DFT results

compound, case, method, remark, smallest-magnitude principal value of the ⁶³Cu hyperfine tensor [MHz], ⁶³Cu hyperfine A-tensor eigenvalue with the second-largest absolute value [MHz], principal value of A(⁶³Cu) with the largest magnitude [MHz], core-polarization contribution to the isotropic hyperfine coupling constant of ⁶³Cu [MHz]
corundum (aluminum oxide), "Cu interstitial adjacent to a Ga-for-Al substitution, charge 0, spin 1/2, about C3 symmetry, nucleus: Cu with 1 Ga at 2.10 Å, 6 O at 2.12 to 2.17 Å and 1 Al at 2.28 Å, part of the defect, 2.1 Å from the atom with the most spin", HSE06 hybrid DFT, "transition-metal guests' couplings missed their lab check; this charge is never the stable one; much of the isotropic part may be the PAW potential's error; the orbital term is left out, and may be large", 877, 877, 1117, -8.23